Calculated properties

Within r2SCAN+rVV10, the etch step (*Si)(*SiH)SiF2 + HCl(g) → (*SiH)SiClF2 + *SiH (HCl breaking the Si-Si back bond; once the site has reacted with 1 HF) on Si(110), with one H on each top Si atom (1.25 nm² cell) is found to have a barrier ZPE correction (referenced to the adsorbed initial state) of -0.08 eV, a ZPE correction to the transition-state energy relative to the separated reactants of -0.04 eV, a zero-point energy correction to the adsorption energy prior to reaction of 0.04 eV and a zero-point energy correction to the reaction energy relative to the separated reactants of 0.07 eV.
The etch step *OH + *OH → *O + H2O(g) (H2O forming from OH and a neighbouring OH; once the site has reacted with 2 HBr) on clean α-Al2O3(0001) surface (A_cell = 1.37 nm²) was studied in rev-vdW-DF2//r2SCAN+rVV10 (remark: not checked against measurements; the initial surface may have a lower form; the product is barely a minimum), where its transition-state energy relative to the adsorbed products equals 0.04 eV.
YAl2Si2 (yttrium aluminum silicide) [P-3m1, no. 164] (r²SCAN geometry) was studied in PBEsol + Boltzmann transport with a constant mean free path (remark: not checked against measurements), where its relative resistivity change in a transverse magnetic field (orbital effect, averaged over three axes, B times mean free path of 100 T nm) equals 0.81 %, its relative resistivity change in a transverse magnetic field (orbital effect, averaged over three axes, B times mean free path of 1000 T nm) equals 30 %, its longitudinal orbital MR ratio [ρ(B) − ρ(0)]/ρ(0) at Bℓ = 100 T nm, three-axis mean equals 0.62 % and its longitudinal orbital MR ratio [ρ(B) − ρ(0)]/ρ(0) at Bℓ = 1000 T nm, three-axis mean equals 29 %.
Within RPBE//rev-vdW-DF2, Ru–ring bond cleavage on Al-terminated RuAl(100) (Ru(cyclo[CCHCHCHCHCH])* → Ru* + cyclo[CCHCHCHCHCH]*) (remark: this method puts whole depositions too far uphill) is found to have a ΔrE for separately adsorbed species of 0.30 eV.
*CH3C(O)O → *CH2C(O)O + *H over Mo(110) was studied in optB88-vdW//rev-vdW-DF2 (remark: not checked against measurements), where its ΔrE for separately adsorbed species equals -0.19 eV.
Within PBE0-D3(BJ)//ωB97X-D3(BJ), the removal of one fluorine atom from an isolated CoF(CO) molecule to leave Co(CO) (remark: not checked against measurements) is found to have a bond dissociation energy (BDE) at 0 K of 5.49 eV.
Within GGA-PBEsol, diffusion of O along the (11-22)[1-100] symmetric tilt GB in hcp Ru (remark: the same calculation in r2SCAN missed its lab check) is found to have a [1-100] diffusion activation energy, migration plus any defect formation of 1.17 eV, a [11-2-3] diffusion activation energy, migration plus any defect formation of 0.80 eV, a minimum activation energy over directions, referenced to bulk diffusion of -0.24 eV and an effective boundary activation energy with segregation, Qgb + E_seg, minus the bulk activation energy (lowest-Q direction) of -0.93 eV.
Within r2SCAN-D4//ωB97X-D3(BJ), the gas-phase dissociative ionization e⁻ + MnCpF → MnF⁺ + Cp + 2 e⁻ (remark: not checked against measurements) is found to have a 0 K thermochemical threshold energy of 11.22 eV.
Within RPBE on rescaled rev-vdW-DF2 geometries, substitutional N at the Co site 3.0 Å below the Co/Si-terminated CoSi(100) surface (N displaced from the lattice site after relaxation) (remark: the same calculation in rev-vdW-DF2 missed its lab check on pure metals; the clean slab may be magnetic) is found to have a formation energy of substitutional N on the Co site relative to NH3(g) − 3/2 H2(g) and ferromagnetic Co(s) of 3.95 eV.
Within r2SCAN+rVV10, a (001)-cut slab of alpha-PbO2-type GeO2 (Pbcn) with 3 cationic layers and vacuum on both sides (hkl relative to a 4.3 Å × 5.3 Å × 4.8 Å cell, unpassivated) (remark: not checked against measurements; it may have no barrier to the lower form; only metastable; the k-mesh can miss a band edge) is found to have an ionization energy averaged over both surfaces of 7.85 eV, an electron affinity averaged over both surfaces of 5.22 eV and a computed bandgap energy (counting any surface states) of 2.63 eV.
Within r²SCAN, a Zn atom (bonded to 4 O; 2.70 Å from the defect) at interstitial H (charge -1; as a hydroxyl; nearest metals In at 2.5 Å, In at 2.7 Å, Zn at 2.7 Å, In at 2.7 Å and In at 2.9 Å) in low-density a-InGaZnO4 (ρ = 5.53 g/cm³) (remark: such values missed their lab check; a learned potential made the glass; metals trap two of the electrons, and in HSE06 such forms are almost never as stable as charge +1; includes a lasting rearrangement of the glass) is found to have a ⁶⁷Zn quadrupole coupling C_Q (eQV_zz/h) of 22.4 MHz and a quadrupole asymmetry parameter η of 0.63.
the BCC Mo(110)/BCC Mo(110) contact with a cubic (B1) HfN(001) interlayer 4 atomic layers thick (bottom-up layer order, 7:5:7 surface meshes in the common cell, largest strain 1.7%, in-plane misorientation of close-packed rows 9° between layers 1 and 2 and 9° between layers 2 and 3) was studied in LAK + Landauer transport (remark: the same calculation in r2SCAN missed its lab check on sharp joins of pure metals; an idealized interface), where its area-normalized resistance equals 3.47 fΩ m², its average probability of electron reflection equals 79.2 % and its area-normalized Landauer conductance equals 0.2282 ×10¹⁵ S/m².
Within harmonic transition-state theory on RPBE//rev-vdW-DF2, the reaction Ir(cyclo[CCHCHCHCH])(CO)2* → Ir(CO)2* + cyclo[CCHCHCHCH]* on Ir(111) is found to have a log10(kf/s⁻¹) at 200 °C of 7.0, a log10(kf/s⁻¹) at 300 °C of 8.2, a log10(kf/s⁻¹) at 400 °C of 9.0 and a log10 kb (s⁻¹ per site, unit coverages) at 300 °C of 12.1.
Within r2SCAN+rVV10, the reaction [C5H7O2]* + MoO2Cl2 → Cl* + [C5H7O2]MoO2Cl* at a full inhibitor layer of acetylacetone (enol) (bound by Hacac + OH* → C5H7O2* + H2O; 3.0 per nm²) on hydroxylated m-ZrO2(-111) surface (4.5 bridging OH/nm²) (in-plane cell area 1.33 nm²) (remark: not checked against measurements) is found to have an energy of the adsorbed products relative to the separated reactants of -0.52 eV.
Within transition-state theory on r2SCAN+rVV10, the reaction Mo(CO)6 → Mo(CO)5* + CO* at a full inhibitor layer of 3-hexyne (bound by hexyne → C6H9* + ½ H2; 3.4 per nm²) on bare (110) face of tungsten (supercell area 1.48 nm², p_gas = 10 Pa) (remark: not checked against measurements; a structure isn't fully relaxed; from a constrained structure, not a true saddle; other bonds change too; the product can fall back, so it assumes a further step that takes 1 s; with estimated vibrations) is found to have a log10 of the net rate per site in s⁻¹ at 150 °C, ignoring competing reactions of -20.8, a log10 of the net rate per site in s⁻¹ at 250 °C, ignoring competing reactions of -19.0 and a log10 of the net rate per site in s⁻¹ at 350 °C, ignoring competing reactions of -18.4.
Within B2GP-PLYP-D3(BJ)//ωB97X-D3(BJ), ion-pair production in the gas phase (e + RhF(NH2) → Rh(NH2)⁺ + F⁻ + e) (remark: not checked against measurements; a ground state's spin is unsure) is found to have a 0 K thermochemical threshold energy of 8.33 eV.
Within PBE0-D3(BJ)/SMD//B3LYP-D4, the aqueous cleavage of the Si-O bond of Si(OH)2-O in the ring Si(OH)2O(SiH2O)4 (a cluster model of SiO2) by HF2⁻ (associative attack at 1 molar etchant, with 3 more water molecules included explicitly) (remark: this method missed its lab check) is found to have a ΔG of the reactant complex vs. separated reactants (25 °C) of 1.4 kJ/mol, a Gibbs free energy of the first transition state (Si-F bond formation) relative to the separated reactants at 25 °C of 40.5 kJ/mol, a G_rel of the 1st intermediate (adduct, T = 25 °C, referenced to separated reactants) of 22.7 kJ/mol, a TS2 free energy vs. free reactants (2 H transfers, 25 °C) of 52.3 kJ/mol, a ΔG of the second intermediate vs. separated reactants (adduct, 25 °C) of 39.5 kJ/mol and a free energy of the third transition state (Si-O bond breaking) with respect to the isolated reactants at 25 °C of 47.0 kJ/mol.
Within PBE0-D3(BJ)//ωB97X-D3(BJ), the gas-phase dissociative electron attachment e⁻ + ZnMeI → ZnMe⁻ + I (remark: not checked against measurements) is found to have a 0 K thermochemical threshold energy of 2.71 eV.
Within r2SCAN-D4//ωB97X-D3(BJ), the gas-phase reaction Si(CH3)3(OCH3) + SiH(NH2)3 → SiH(CH3)3 + Si(NH2)3(OCH3) (second reactant: a molecular model of a hydride on nitride; surface modeled: silicon nitride) (remark: not checked against measurements) is found to have a heat of reaction ΔH at 298 K of -14.7 kJ/mol.
Within HSE06 ΔSCF on r2SCAN+rVV10 geometries, an N atom (in C6H16HfN2; bonded to 2 C and Hf, and to Si of the surface) of reacted Hf(NEtMe)4 (split into C6H16HfN2 (on O and Si) and 2 × C3H8N (on Si)) on dried a-SiO2 with strained, exposed Si atoms and 1.4 free OH groups per nm² (areal coverage of 0.69 per square nanometer) (remark: not checked against measurements; one small patch, and a learned potential made the glass; the surface is metastable, as it has a lower form; other products may be lower) is found to have a N 1s core-level shift relative to N bonded to 2 C and one Hf in gas-phase Hf(NEtMe)4 of 1.81 eV.
Within harmonic transition-state theory on r2SCAN+rVV10//rev-vdW-DF2, the loss of Br from Al(CH3CH(CH2)CH3)Br* forming Al(CH3CH(CH2)CH3)* and Br* over Al3Ta(110) (Al-terminated) (remark: the same calculation in rev-vdW-DF2 missed its lab check on barriers) is found to have a log10(kf/s⁻¹) at 200 °C of 7.7, a log10(kf/s⁻¹) at 300 °C of 8.6, a log10(kf/s⁻¹) at 400 °C of 9.2 and a log10 kb (s⁻¹ per site, unit coverages) at 300 °C of 12.2.
the second transition state in the aqueous cleavage of the Ge-Si bond of Ge(SiH3)(OH)2-SiH3 (a cluster model of SiGe) by HO2⁻ (keeping its O-O bond) (3 further explicit waters, etchant at 1 mol/L, associative path; at this point: Ge-Si breaks and H transfer) was studied in B3LYP-D4/C-PCM, where its Ge–Si distance to the leaving group equals 3.693 angstrom and its modulus of the imaginary frequency ωi equals 899 cm-1.
Within ωB97M-V//ωB97X-D3(BJ), the gas-phase dissociative ionization e⁻ + GeMe2Br → GeMe2 + Br⁺ + 2 e⁻ (remark: not checked against measurements; a structure keeps a stray imaginary mode) is found to have a 0 K thermochemical threshold energy of 14.16 eV.
an adatom of S on the S face on free-standing monolayer MoSSe (Janus 2H) was studied in r2SCAN+rVV10 (remark: such values missed their lab check), where its ε(+1/0) − Ev equals -0.29 eV, its Ec − ε(+1/0) equals 1.96 eV and its vacuum-referenced (+1/0) charge transition level equals -6.17 eV.